DFT results

RPBE on r²SCAN geometries predicts that an Nb atom inserted into amorphous Ni55W45 (relaxed from the largest voids, mean over sites) (remark: not checked against measurements; a learned potential made the glass; other atoms move most in some hops) has an E_sol(TS) of the lowest-barrier hop, ref. bulk Nb of 2.49 eV. r²SCAN ΔSCF on r²SCAN+rVV10 geometries predicts that a C atom (bonded to H and 2 O, and to N of the surface) of intact adsorbed HCOOH on bare GaN(10-10) (coverage 1.01 per nm²) (remark: its lab check passed, but had no case like this; at best metastable, as a reacted form is lower) has an EB(C 1s) (adsorbate-free surface E_vac = 0, calibrated to one experimental line) of 292.60 eV. RPBE on rescaled r²SCAN geometries gives the bound S–vacancy pair, with the vacancy on the Al site, in cubic platinum dialuminide (PtAl2) (space group #225) (S next to 4 Pt and 6 Al, including the vacancy's formation, S taken from S2 gas, removed Al referred to the pure element) (remark: not checked against measurements) a solution energy E_sol excluding zero-point energy of 1.07 eV and a heat of solution with the ZPE correction calculated in r2SCAN of 1.08 eV. ωB97X-D3(BJ) gives the gas-phase oxidative addition Ir(EtCp)(CO) + CH3OH → IrH(CH3O)(EtCp)(CO) a q(Ir) (Hirshfeld, reactant 1) of 0.02 e, a d(O–H) of the reacting bond in the second reactant of 0.96 Å, a Mayer bond order in reactant 2 of the O–H bond involved in the reaction of 0.98 and a Hirshfeld charge at the O center of the second reactant of -0.26 e. ωB97M(2) with measured sublimation enthalpies gives the reaction Ni(Me-amd)2(g) + 7/2 CH3OH(g) → Ni(s) + 7/2 CO(g) + 2 N2(g) + 8 CH4(g) (Me-amd: N,N'-dimethylacetamidinate) (remark: the same calculation in ωB97M-V missed its lab check) an enthalpy change of the reaction at 298 K of -3.80 eV. LAK on r²SCAN geometries gives a Zn atom (bonded to 4 O; 3.41 Å from the defect) at an O vacancy holding one H (charge -1; as H on metal; the missing O was bonded to 2 Ga and 2 Zn; nearest metals Ga at 1.6 Å, Ga at 2.1 Å, Zn at 2.4 Å, Zn at 3.3 Å and Zn at 3.4 Å) in amorphous gallium-zinc oxide (2:1 Ga:Zn) (remark: such values missed their lab check; a learned potential made the glass; metals trap two of the electrons; includes a lasting rearrangement of the glass) a QCC C_Q for Zn-67 of 18.8 MHz. r²SCAN predicts that the C-vacancy pair (C_S–Va_W) in 2H-tungsten disulfide (space group #194) (2H polytype, at the measured lattice, charge 0, C1 symmetry, local vibrational mode: the 2nd highest of 6, mainly a stretch of S-C) has a harmonic vibrational wavenumber of 767 cm^-1, a harmonic wavenumber ν̃ with the defect's carbon-12 atom replaced by carbon-13 of 742 cm^-1 and a harmonic vibrational wavenumber after ³²S → ³⁴S substitution of one S atom 1.79 Å from the C of the defect of 764 cm^-1. PBEsol on HSE06 geometries gives the W-vacancy pair (W_Hf–Va_O) in ordered Hf0.5Zr0.5O2 (space group #7) (polar orthorhombic phase, Hf and Zr in alternate (001) planes, charge +1, spin 1/2, on the O site with 2 Hf and 2 Zr at a mean 2.19 Å, about C1 symmetry, nucleus: Zr with 6 O at 2.03 to 2.34 Å, 3.35 Å from the atom with the most spin) (remark: hardly checked against measurements for such a metal; the isotropic part is numerically unsure by about 3 MHz; the isotropic part lacks core polarization) an isotropic ⁹¹Zr HFCC of 5.73 MHz. TASK on r²SCAN geometries gives GaAlAs2 (P-4m2) with S on 3.12% of the As sites (6.8×10²⁰ cm⁻³) (ordered alloy, periodic array of neutral dopants, at the undoped r2SCAN lattice, no spin-orbit coupling) (remark: not checked against measurements) an EV(doped) − EV(undoped) with the host cores aligned of -0.076 eV, a spectral weight PKm(k) of the valence band edge state of 97 %, a sulfur character of the valence band edge of 1.1 %, a ΔE_CBM (doped minus undoped, host cores aligned) of -0.098 eV, a CBM spectral weight of 95 % and a S share of the CB edge of 2.5 %. r²SCAN+rVV10 predicts that a C atom (bonded to 3 H and C; 5.1 Å above the adsorbate-free surface's top heavy atom; one of 3 alike) of intact adsorbed Mo(NtBu)2(NMe2)2 on (2×2)-O_hcp/Ru(0001) at θ_O = 0.25 (coverage 0.57 per nm²) has a bond length d(C-H) of 1.09 Å and a C–C bond length of 1.53 Å. ωB97M-V//r²SCAN+rVV10 predicts that fluorinated α-Al2O3(1-102) (8.2 nm⁻² terminal F, 8.2 nm⁻² bridging F) with adsorbed SiH2Cl2 (coverage 0.82 per nm², intact) (remark: not checked against measurements; the surface is metastable, as it has a lower form) has a ΔE_ads (negative means binding) of -0.34 eV. r²SCAN+rVV10 predicts that a substrate-free HfO2 film 7 cation layers thick, cut parallel to the (100) plane of the antipolar Pbca crystal (indexed on a 10.0 × 5.2 × 5.0 Å cell, bare) (remark: not checked against measurements) has a mean M–(μ_3-O) bond distance on the face with the higher vacuum energy level of 2.06 Å and a mean Bader charge qB of oxygen with 3 cation neighbours at the face where the vacuum level is higher of -1.30 e. rev-vdW-DF2 predicts that the band of the bend of OH bonded to three Zn (the lower in wavenumber of 2 such; one mode per cell) at the reacting site before the step O-H* + HfCl4 → O-HfCl3* + HCl on hydroxylated (0001) surface of wurtzite ZnO with 5.6 bridging OH groups per nm² (1.1 nm² cell) (remark: such values missed their lab check in r2SCAN+rVV10; the slab has an unscreened polarization field; less sure, as it couples to atoms that were held) has an ω_harm of 412 cm^-1. r²SCAN+rVV10 predicts that one Ca atom on suspended single-layer 1H-WS2 with a vacancy cluster of one W plus its six nearest-neighbour S atoms (where it lands, in a periodic sheet of 74 atoms) has an absolute HOMO level on the vacuum scale, atom side of -5.30 eV and a LUMO energy referenced to vacuum at the atom-bearing face of -5.07 eV. r²SCAN predicts that Si_i diffusion in hexagonal molybdenum phosphide (MoP) (space group #187) has a net atomic charge of Si from Bader analysis, lowest-energy state of 1.16 e, a m_Si, lowest-energy state of 0 μB, a relaxation volume in the lowest-energy state of 14.0 Å^3, a nearest silicon-phosphorus separation in the lowest-energy state of 2.14 Å and a nearest silicon-molybdenum separation in the lowest-energy state of 2.48 Å. r²SCAN+rVV10 predicts that the etch step *Ga + *OH + HBr(g) → *Ga-Br + H2O(g) (HBr turning OH into H2O) on hydroxylated β-Ga2O3(010) (5.8 nm⁻² terminal OH, 5.8 nm⁻² bridging OH) (1.37 nm² cell) (remark: the saddle covers only a later part of the step) has an out-of-plane dipole change per cell at the transition state (relative to the surface before reaction, positive outwards) of -0.42 e Å.